We ran DFT-LDA on Sn<sub>2</sub>MoS<sub>6</sub> [R-3, no. 148] and found that its volume is 20.1 Å³ per atom.
When the (11-20) surface of CSi3 [P3m1] (6.7 Å film) is calculated with MEAM (force field), the surface energy γ is 1.88 J m-2.
We ran DFT (r2SCAN) on the (110) surface of AlSb [F-43m] (13.1 Å film) and found that its computed electronic band gap is 0.85 eV. When bulk AlSb (F-43m) is measured, the band gap is 1.65 eV (indirect).
When the (0 1 0) Ga<sub>3</sub>NPAs surface [Cm, no. 8] (5.5 Å thick layer) is calculated with r²SCAN+D3(BJ), the IP is 5.49 eV.
We ran r²SCAN+D3(BJ) on a sheet of alpha-SnO (4 monolayers) and found that its IP is 4.33 eV. As measured, SnO (P4/nmm) has an ionisation energy of 4.65 eV (film, p-type, measured in air, photoelectron spectroscopy in air).
We ran SevenNet-0+D3(BJ) (machine-learned potential) on NiRb<sub>2</sub>O<sub>2</sub> [I4/mmm, no. 139] and found that its Voigt–Reuss–Hill shear modulus is 11.31 GPa, its Hill Young's modulus E<sub>H</sub> is 29.56 GPa, its single-crystal elastic constant C11 is 36.81 GPa, its single-crystal elastic constant C12 is 14.23 GPa, its single-crystal elastic constant C13 is 17.14 GPa and its single-crystal elastic constant C33 is 68.38 GPa.
When the (11-20) surface of Y2CoAgBi2 [R3m] (9.3 Å film) is calculated with DFT (PBE), the EA is 3.53 eV.
We ran MACE-MPA-0 (machine-learned potential) on the (10-10) LuS surface [P6<sub>3</sub>/mmc, no. 194] (12.5 Å thick layer) and found that its surface energy γ is 0.83 J m-2.
When Sn substituting for Nb (site 2 of 2) in TaNb3N4 [P-6m2] (1 in 12) is calculated with MACE-MPA-0 (machine-learned potential), the ΔE<sub>sub</sub> is 4.85 eV.
When SnSi<sub>3</sub>Ge<sub>4</sub> [P-43m, no. 215] is calculated with DFT (PBEsol), the computed electronic band gap is 0.20 eV.
When the (11-20) surface of Ga3AlAs2Sb2 [P3m1] (8.4 Å film) is calculated with DFT (PBE), the mean nearest-neighbour (NN) spacing is 2.515 angstrom, the slab thickness between the outermost nuclei is 7.218 angstrom and the shortest interatomic distance is 2.442 angstrom.
When Zr2Pt2SiGe3 [Pmm2] is calculated with MACE-MPA-0 (machine-learned potential), the volume is 17.4 Å³ per atom.
We ran HSE06@PBE on the neutral fluorine vacancy (next to 3 Ba and 1 Sr) in SrBaF<sub>4</sub> [Pmn2<sub>1</sub>, no. 31] (supercell size: 24 atoms) and found that its computed largest E<sub>g</sub> near the Fermi energy is 6.572 eV, its computed gap between the highest occupied and lowest unoccupied levels is 1.239 eV, its total magnetization of the cell is 1 μB and its highest spin moment of any atom is 0.035 μB.
We ran rev-vdW-DF2 on In<sub>4</sub>S<sub>4</sub>TeSe [P1, no. 1] and found that its E<sub>f</sub> is -0.53 eV per atom.
We ran DFT (PBEsol) on GaAlInB5N8 [Pm] and found that its E<sub>f</sub> is -0.60 eV per atom.
We ran PET-OMat-S+D3(BJ) (machine-learned potential) on SnTiSi<sub>8</sub>C<sub>10</sub> [R3m, no. 160] and found that its E<sub>f</sub> is -0.10 eV per atom.
We ran DFT (PBE) on the neutral tellurium vacancy (site 1 of 2) in GaIn<sub>2</sub>Te<sub>3</sub> [Immm, no. 71] (30-atom supercell, elemental reference states) and found that its ΔE<sub>f</sub> is 1.39 eV.
We ran hybrid DFT (HSE06) on a sheet of 1T-SnS<sub>2</sub> (3 monolayers) and found that its IP is 7.26 eV. In the lab, SnS2 (P-3m1) shows an ionisation energy of 6.44 eV (single crystal, 300 K, slight surface contamination, possible band bending, XPS).
We ran DFT (PBE) on a neutral Mg vacancy in MgZnF4 [Cmmm] (under -2% of biaxial strain in the (001) plane ({001} on the underlying tetragonal axes), 24-atom cell) (remark: doubtful) and found that its total magnetization of the cell is 0.313 μB and its highest spin moment of any atom is 0.249 μB.
We ran DFT (PBE) on Na<sub>3</sub>AsP<sub>2</sub>H<sub>18</sub> [P-3m1, no. 164] and found that its mixing energy relative to NaPH<sub>6</sub> and NaAsH<sub>6</sub> in the R-3m structure is 1.475 meV atom⁻¹.
When the neutral molybdenum vacancy in AlMoB MAB phase [Cmcm, no. 63] (supercell size: 30 atoms) is calculated with DFT (r2SCAN), the largest displacement of a host atom is 0.185 angstrom.
When the (11-20) BAlN<sub>2</sub> surface [P3m1, no. 156] (7.1 Å thick layer) is calculated with MS2 (remark: doubtful: it includes the strain energy of another functional's geometry), the surface energy γ is 1.17 J m-2.
When the neutral oxygen vacancy (site 1 of 2) in LiNa<sub>2</sub>N<sub>3</sub>O<sub>6</sub> [Cm, no. 8] (24-atom supercell, elemental reference states) is calculated with MACE-MPA-0 (machine-learned potential), the ΔE<sub>f</sub> is 2.85 eV.
When a sheet of MoSeTe is calculated with PBE0@PBE (remark: doubtful), the IP is 5.96 eV.
We ran PBE0@PBE on a sheet of SiP and found that its IP is 6.54 eV.
We ran DFT (PBE) on Al<sub>2</sub>Sc<sub>3</sub>N<sub>5</sub> [C2/m, no. 12] and found that its m<sub>e</sub>* is 0.35 m_e.
When a sheet of PbAs<sub>2</sub>Se<sub>2</sub>Te<sub>2</sub> [R-3m, no. 166] (2 monolayers) is calculated with rVV10, the IP is 5.11 eV.
When Na3BS3 [C2/c] is calculated with DFT-LDA, the m<sub>e</sub>* is 1.36 m_e.
We ran hybrid DFT (HSE06) on the (10-10) surface of wurtzite HgTe [P63mc] (12.0 Å film) and found that its EA is 4.26 eV. Experiment gives HgTe (F-43m) an electron affinity of 5.5 eV.
When a (110) film of MnTe (about 10 Å thick) is calculated with DFT (PBEsol) (remark: not the ground state), the density of states N(E) averaged over approximately E<sub>F</sub> ± 0.2 eV is 0.775 states/eV per atom, the spin polarization around the Fermi energy is -32.87 % and the highest spin moment of any atom is 3.973 μB.
When the (0 0 1) ZrHfSr<sub>2</sub>O<sub>6</sub> surface [P2<sub>1</sub>/c, no. 14] (11.7 Å thick layer) is calculated with DFT (PBEsol), the IP is 5.82 eV.
When the (1 0 0) Al<sub>4</sub>ZnPd surface [I422, no. 97] (12.4 Å thick layer) is calculated with DFT (r2SCAN) (remark: doubtful), the density of states N(E) averaged over approximately E<sub>F</sub> ± 0.2 eV is 0.366 states/eV per atom.